DFT results

Calculations on hexagonal HfMo2 (space group No. 194) (r²SCAN geometry) with HSE06 yield a ρ₀λ product along a (constant mean free path approximation) of 15.7 ×10⁻¹⁶ Ω m², a (ρ₀λ)_c, constant mean free path of 18.1 ×10⁻¹⁶ Ω m² and a resistivity times electron mean free path (same λ for all states, from the directional mean of the conductivity) of 16.5 ×10⁻¹⁶ Ω m².
With LAK, we obtain for LuRhIn (space group Pnma) (r2SCAN structure, axes b < a < c) a ρ₀λ product along a (constant mean free path approximation) of 18.6 ×10⁻¹⁶ Ω m², a b-axis ρ₀λ figure of merit in the constant-mean-free-path approximation of 11.1 ×10⁻¹⁶ Ω m², a (ρ₀λ)_c, constant mean free path of 39.8 ×10⁻¹⁶ Ω m² and a resistivity times electron mean free path (same λ for all states, from the directional mean of the conductivity) of 17.8 ×10⁻¹⁶ Ω m².
Calculations on NaLuPd6O8 (space group Pm-3) (r2SCAN structure) with PBEsol (remark: it has a gap, or nearly one, in some functional, so may be no metal) yield a ρ₀ × λ, isotropic constant electron mean free path of 75.1 ×10⁻¹⁶ Ω m².
Calculations on tetragonal YB4 (space group No. 127) (r²SCAN geometry) with LAK yield a ρ₀λ product along a (constant mean free path approximation) of 41.7 ×10⁻¹⁶ Ω m², a (ρ₀λ)_c, constant mean free path of 19.9 ×10⁻¹⁶ Ω m² and a resistivity times electron mean free path (same λ for all states, from the directional mean of the conductivity) of 30.6 ×10⁻¹⁶ Ω m².
Calculations on cubic Ni2ZnGe (space group No. 225) (r²SCAN geometry) with PBEsol yield a ρ₀ × λ, isotropic constant electron mean free path of 7.18 ×10⁻¹⁶ Ω m².
With r2SCAN, we obtain for CsCl-type ScPd (r²SCAN geometry) a ρ₀ × λ, isotropic constant electron mean free path of 7.84 ×10⁻¹⁶ Ω m².
With LAK, we obtain for hexagonal LaPd5 (space group No. 191) (r²SCAN geometry) a ρ₀λ product along a (constant mean free path approximation) of 14.7 ×10⁻¹⁶ Ω m², a (ρ₀λ)_c, constant mean free path of 8.83 ×10⁻¹⁶ Ω m² and a resistivity times electron mean free path (same λ for all states, from the directional mean of the conductivity) of 12.0 ×10⁻¹⁶ Ω m².
With LAK, we obtain for cubic La3TlC (space group No. 221) (r²SCAN geometry) a ρ₀ × λ, isotropic constant electron mean free path of 41.8 ×10⁻¹⁶ Ω m².
Calculations on hexagonal BaGe3 (space group No. 194) (r²SCAN geometry) with r²SCAN + spin-orbit coupling yield a ρ₀λ product along a (constant mean free path approximation) of 43.9 ×10⁻¹⁶ Ω m², a (ρ₀λ)_c, constant mean free path of 8.12 ×10⁻¹⁶ Ω m² and a resistivity times electron mean free path (same λ for all states, from the directional mean of the conductivity) of 17.8 ×10⁻¹⁶ Ω m².
Calculations on orthorhombic NiSi (space group No. 59) (with lattice parameters ordered a < b) with PBEsol (remark: not checked against measurements) yield a ρ₀λ product along a (constant mean free path approximation) of 13.9 ×10⁻¹⁶ Ω m², a b-axis ρ₀λ figure of merit in the constant-mean-free-path approximation of 15.4 ×10⁻¹⁶ Ω m², a (ρ₀λ)_c, constant mean free path of 10.7 ×10⁻¹⁶ Ω m² and a directionally averaged resistivity–mean free path product, constant-λ approximation of 13.0 ×10⁻¹⁶ Ω m².
With r2SCAN, we obtain for tetragonal SrCu2As2 (space group No. 139) (r²SCAN geometry) a ρ₀λ product along a (constant mean free path approximation) of 17.6 ×10⁻¹⁶ Ω m², a (ρ₀λ)_c, constant mean free path of 24.2 ×10⁻¹⁶ Ω m² and a resistivity times electron mean free path (same λ for all states, from the directional mean of the conductivity) of 19.4 ×10⁻¹⁶ Ω m².
Calculations on NiAs-type PtPb (r²SCAN geometry) with LAK yield a ρ₀λ product along a (constant mean free path approximation) of 8.84 ×10⁻¹⁶ Ω m², a (ρ₀λ)_c, constant mean free path of 15.3 ×10⁻¹⁶ Ω m² and a resistivity times electron mean free path (same λ for all states, from the directional mean of the conductivity) of 10.3 ×10⁻¹⁶ Ω m².
Calculations on purple plague (AuAl2) (space group Fm-3m) with PBEsol (remark: not checked against measurements) yield a ρ₀ × λ, isotropic constant electron mean free path of 10.1 ×10⁻¹⁶ Ω m².
Calculations on orthorhombic ZrNiSi (space group No. 62) (r2SCAN-optimized geometry with lattice parameters b < a < c) with r2SCAN yield a ρ₀λ product along a (constant mean free path approximation) of 125 ×10⁻¹⁶ Ω m², a b-axis ρ₀λ figure of merit in the constant-mean-free-path approximation of 74.1 ×10⁻¹⁶ Ω m², a (ρ₀λ)_c, constant mean free path of 87.9 ×10⁻¹⁶ Ω m² and a resistivity times electron mean free path (same λ for all states, from the directional mean of the conductivity) of 91.2 ×10⁻¹⁶ Ω m².
Calculations on tetragonal LaRhSi3 (space group No. 107) (r²SCAN geometry) with r²SCAN + spin-orbit coupling yield a ρ₀λ product along a (constant mean free path approximation) of 16.7 ×10⁻¹⁶ Ω m², a (ρ₀λ)_c, constant mean free path of 18.4 ×10⁻¹⁶ Ω m² and a resistivity times electron mean free path (same λ for all states, from the directional mean of the conductivity) of 17.2 ×10⁻¹⁶ Ω m².
Calculations on Mg2Rh5GeB2 (space group P4/mbm) (r2SCAN structure) with r²SCAN + spin-orbit coupling yield a ρ₀λ product along a (constant mean free path approximation) of 36.9 ×10⁻¹⁶ Ω m², a (ρ₀λ)_c, constant mean free path of 22.3 ×10⁻¹⁶ Ω m² and a resistivity times electron mean free path (same λ for all states, from the directional mean of the conductivity) of 30.3 ×10⁻¹⁶ Ω m².
Calculations on orthorhombic FeAl6 (space group No. 63) (r2SCAN-optimized geometry with lattice parameters b < a < c) with PBEsol yield a ρ₀λ product along a (constant mean free path approximation) of 54.1 ×10⁻¹⁶ Ω m², a b-axis ρ₀λ figure of merit in the constant-mean-free-path approximation of 15.7 ×10⁻¹⁶ Ω m², a (ρ₀λ)_c, constant mean free path of 18.5 ×10⁻¹⁶ Ω m² and a resistivity times electron mean free path (same λ for all states, from the directional mean of the conductivity) of 22.0 ×10⁻¹⁶ Ω m².
With r2SCAN, we obtain for orthorhombic Mo2Ni6P3 (space group No. 59) (DFT-r2SCAN optimised structure, a0 < c0 < b0) a ρ₀λ product along a (constant mean free path approximation) of 16.7 ×10⁻¹⁶ Ω m², a b-axis ρ₀λ figure of merit in the constant-mean-free-path approximation of 28.9 ×10⁻¹⁶ Ω m², a (ρ₀λ)_c, constant mean free path of 23.2 ×10⁻¹⁶ Ω m² and a resistivity times electron mean free path (same λ for all states, from the directional mean of the conductivity) of 21.8 ×10⁻¹⁶ Ω m².
Calculations on hexagonal NbAu2 (space group No. 191) with r2SCAN (remark: not checked against measurements; the lattice has imaginary phonons at 295 K in one or more functionals) yield a ρ₀λ product along a (constant mean free path approximation) of 30.4 ×10⁻¹⁶ Ω m², a (ρ₀λ)_c, constant mean free path of 9.38 ×10⁻¹⁶ Ω m² and a directionally averaged resistivity–mean free path product, constant-λ approximation of 17.4 ×10⁻¹⁶ Ω m².
With r²SCAN + spin-orbit coupling, we obtain for cubic LiCu2Si (space group No. 225) (remark: not checked against measurements) a ρ₀ × λ, isotropic constant electron mean free path of 9.11 ×10⁻¹⁶ Ω m².
Calculations on Chevrel-phase SnMo6Se8 (r²SCAN geometry) with r2SCAN yield a ρ₀λ product along a (constant mean free path approximation) of 69.7 ×10⁻¹⁶ Ω m², a (ρ₀λ)_c, constant mean free path of 45.0 ×10⁻¹⁶ Ω m² and a resistivity times electron mean free path (same λ for all states, from the directional mean of the conductivity) of 58.9 ×10⁻¹⁶ Ω m².
With LAK, we obtain for YZnSn2 (space group P4/nmm) (r2SCAN structure) a ρ₀λ product along a (constant mean free path approximation) of 13.1 ×10⁻¹⁶ Ω m², a (ρ₀λ)_c, constant mean free path of 24.0 ×10⁻¹⁶ Ω m² and a resistivity times electron mean free path (same λ for all states, from the directional mean of the conductivity) of 15.5 ×10⁻¹⁶ Ω m².
With r2SCAN, we obtain for hexagonal Li5Ni3N3 (space group No. 189) (r²SCAN geometry) a ρ₀λ product along a (constant mean free path approximation) of 210 ×10⁻¹⁶ Ω m², a (ρ₀λ)_c, constant mean free path of 3.98 ×10⁻¹⁶ Ω m² and a resistivity times electron mean free path (same λ for all states, from the directional mean of the conductivity) of 11.5 ×10⁻¹⁶ Ω m².
Calculations on orthorhombic La2Rh3Si5 (space group No. 72) (r2SCAN-relaxed structure, c < a < b) with HSE06 yield a ρ₀λ product along a (constant mean free path approximation) of 34.8 ×10⁻¹⁶ Ω m², a b-axis ρ₀λ figure of merit in the constant-mean-free-path approximation of 25.5 ×10⁻¹⁶ Ω m², a (ρ₀λ)_c, constant mean free path of 19.2 ×10⁻¹⁶ Ω m² and a resistivity times electron mean free path (same λ for all states, from the directional mean of the conductivity) of 25.0 ×10⁻¹⁶ Ω m².
Calculations on cubic Zr3Cu2Zn (space group No. 227) (r²SCAN geometry) with r²SCAN + spin-orbit coupling yield a ρ₀ × λ, isotropic constant electron mean free path of 18.7 ×10⁻¹⁶ Ω m².
Calculations on orthorhombic Rh8Zn5B4 (space group No. 65) (r2SCAN-relaxed structure, c < a < b) with HSE06 yield a ρ₀λ product along a (constant mean free path approximation) of 20.4 ×10⁻¹⁶ Ω m², a b-axis ρ₀λ figure of merit in the constant-mean-free-path approximation of 34.6 ×10⁻¹⁶ Ω m², a (ρ₀λ)_c, constant mean free path of 11.5 ×10⁻¹⁶ Ω m² and a resistivity times electron mean free path (same λ for all states, from the directional mean of the conductivity) of 18.2 ×10⁻¹⁶ Ω m².
With r2SCAN, we obtain for hexagonal ZrPtAl (space group No. 189) (r²SCAN geometry) a ρ₀λ product along a (constant mean free path approximation) of 28.9 ×10⁻¹⁶ Ω m², a (ρ₀λ)_c, constant mean free path of 9.37 ×10⁻¹⁶ Ω m² and a resistivity times electron mean free path (same λ for all states, from the directional mean of the conductivity) of 17.1 ×10⁻¹⁶ Ω m².
With HSE06, we obtain for NiAs-type NiBi (r²SCAN geometry) a ρ₀λ product along a (constant mean free path approximation) of 8.99 ×10⁻¹⁶ Ω m², a (ρ₀λ)_c, constant mean free path of 10.8 ×10⁻¹⁶ Ω m² and a resistivity times electron mean free path (same λ for all states, from the directional mean of the conductivity) of 9.52 ×10⁻¹⁶ Ω m².
With HSE06, we obtain for hexagonal BaAlGe (space group No. 187) (r²SCAN geometry) (remark: the lattice has imaginary phonons at 295 K in one or more functionals) a ρ₀λ product along a (constant mean free path approximation) of 18.7 ×10⁻¹⁶ Ω m², a (ρ₀λ)_c, constant mean free path of 39.0 ×10⁻¹⁶ Ω m² and a resistivity times electron mean free path (same λ for all states, from the directional mean of the conductivity) of 22.6 ×10⁻¹⁶ Ω m².
With LAK, we obtain for h-Al2Ti (with lattice parameters ordered a < b) (remark: not checked against measurements) a ρ₀λ product along a (constant mean free path approximation) of 14.7 ×10⁻¹⁶ Ω m², a b-axis ρ₀λ figure of merit in the constant-mean-free-path approximation of 19.8 ×10⁻¹⁶ Ω m², a (ρ₀λ)_c, constant mean free path of 24.3 ×10⁻¹⁶ Ω m² and a directionally averaged resistivity–mean free path product, constant-λ approximation of 18.8 ×10⁻¹⁶ Ω m².
With HSE06, we obtain for orthorhombic BaZn5 (space group No. 63) (DFT structure at the r2SCAN level, a axis longest and c shortest) a ρ₀λ product along a (constant mean free path approximation) of 25.0 ×10⁻¹⁶ Ω m², a b-axis ρ₀λ figure of merit in the constant-mean-free-path approximation of 20.0 ×10⁻¹⁶ Ω m², a (ρ₀λ)_c, constant mean free path of 15.1 ×10⁻¹⁶ Ω m² and a resistivity times electron mean free path (same λ for all states, from the directional mean of the conductivity) of 19.2 ×10⁻¹⁶ Ω m².
Calculations on ThCr2Si2-type BaRh2As2 (r²SCAN geometry) with r²SCAN + spin-orbit coupling yield a ρ₀λ product along a (constant mean free path approximation) of 13.7 ×10⁻¹⁶ Ω m², a (ρ₀λ)_c, constant mean free path of 17.6 ×10⁻¹⁶ Ω m² and a resistivity times electron mean free path (same λ for all states, from the directional mean of the conductivity) of 14.8 ×10⁻¹⁶ Ω m².